Within r²SCAN+rVV10, the (71-2) surface of Ba6TeSe2S3 (C2/m) (ending in Ba2SeS (out of Ba6TeSe2S3) over Ba6TeSe2S3, from the bulk band edges) is found to have an electron affinity χ of 2.33 eV.

the (001) Ba2Ca(BO3)2 surface (C2/m, monoclinic) (Ba-terminated, with 2 O beneath, from the bulk band edges) was studied in r2SCAN, where its electron affinity χ equals -0.52 eV.

the (100) delta-strontium metasilicate surface (O-terminated, with O and Sr beneath, from the bulk band edges) was studied in r2SCAN, where its electron affinity χ equals 1.97 eV.

Within HSE06, the (310) lithium orthoniobate surface (I-43m, cubic) (terminated by LiO (out of Li3NbO4), with a half-occupied layer of Li4O4, Li2NbO3 (out of Li3NbO4) and Li2NbO3 beneath, from the bulk band edges) is found to have an electron affinity χ of 1.77 eV.

Within HSE06, the (011) surface of C8H8Cu2N8 (P21/c) (ending in N over N2H, from the bulk band edges) is found to have an electron affinity χ of 2.47 eV.

Within r²SCAN+U, the (101) melilite-type Sr2MnGe2O7 surface (terminated by O (out of GeO2), with Sr, O, GeO (out of GeO2) and O beneath, from the bulk band edges) is found to have an electron affinity χ of 2.39 eV.

Within HSE06, the (121) orthorhombic perovskite lanthanum chromite surface (terminated by 4 O, with O beneath, from the bulk band edges) is found to have an electron affinity χ of 1.95 eV.

the (110) CuMg2AlSe4 surface (I-42m, tetragonal) (Mg2Se2-terminated, with CuAlSe2 beneath, from the bulk band edges) was studied in HSE06, where its electron affinity χ equals 3.44 eV.

Within HSE06, the (111) YWO4 surface (Cmmm, orthorhombic) (O-terminated, with O and YW beneath, from the bulk band edges) is found to have an electron affinity χ of 3.20 eV.

the (11-20) TlMnAs3S6 surface (P31c, trigonal) (S-terminated, with As, S, S (out of AsS), As and TlMnS beneath, from the bulk band edges) was studied in HSE06, where its electron affinity χ equals 3.80 eV.

the (11-2) manganese phosphorus trisulfide surface (C2/m, monoclinic) (terminated by S (out of PS), with S, Mn, P (out of PS) and S beneath, from the bulk band edges) was studied in HSE06, where its electron affinity χ equals 3.51 eV.

Within HSE06, the (100) GdMoO4Cl surface (C2/m, monoclinic) (O-terminated, with Cl and Mo beneath, from the bulk band edges) is found to have an electron affinity χ of 5.73 eV.

the (10-1) YWN3 surface (P2_1/m, monoclinic) (N-terminated, with Y beneath, from the bulk band edges) was studied in r2SCAN, where its electron affinity χ equals 3.10 eV.

Experiment gives In2O3 (Ia-3) an electron affinity of 4.45 eV. the (010) Rh2O3(II)-type indium oxide surface (O-terminated, with 2 O beneath, from the bulk band edges) was studied in r2SCAN, where its electron affinity χ equals 5.99 eV.

the (11-20) La3CuSiS7 surface (P6_3, hexagonal) (terminated by a half-occupied layer of Cu2Si2S2, with 2 S beneath, from the bulk band edges) was studied in r2SCAN, where its electron affinity χ equals 3.49 eV.

The (001) surface of C4H12CaO10 (P-1) (ending in O over H, from the bulk band edges) was studied in HSE06, where its electron affinity χ equals 1.68 eV.

the (001) K3La(AsO4)2 surface (P2_1, monoclinic) (terminated by O (out of KAsO), with KAs (out of KAsO) and O beneath, from the bulk band edges) was studied in HSE06, where its electron affinity χ equals 2.15 eV.

Within HSE06, the (101) ordered MgSn0.5Ge0.5P2 surface (I-4, tetragonal) (terminated by a half-occupied layer of P, with Mg, P and Sn beneath, from the bulk band edges) is found to have an electron affinity χ of 2.94 eV.

the (20-1) Ag2CdGeTe2Se2 surface (C2, monoclinic) (Ag-terminated, with Se beneath, from the bulk band edges) was studied in r²SCAN+rVV10, where its electron affinity χ equals 5.29 eV.

Within r2SCAN, the (001) surface of Ba4SrSn5O15 (P4/mmm) (ending in SnO2 over SrO, from the bulk band edges) is found to have an electron affinity χ of 4.02 eV.

Within HSE06, the (11-20) CdAlSbS surface (R3m, rhombohedral) (CdAlSbS-terminated, with CdAlSbS beneath, from the bulk band edges) is found to have an electron affinity χ of 4.23 eV.

Within HSE06, the (11-20) Ba2Mg12Sn7 surface (P-3, trigonal) (Sn-terminated, with Mg beneath, from the bulk band edges) is found to have an electron affinity χ of 2.86 eV.

the (100) ordered InAs0.5P0.5 surface (P-4m2, tetragonal) (InAs-terminated, with InP beneath, from the bulk band edges) was studied in HSE06, where its electron affinity χ equals 4.46 eV.

the (010) Sr2Pt(OH)8 surface (P2_1/c, monoclinic) (H-terminated, with O beneath, from the bulk band edges) was studied in HSE06, where its electron affinity χ equals 1.40 eV.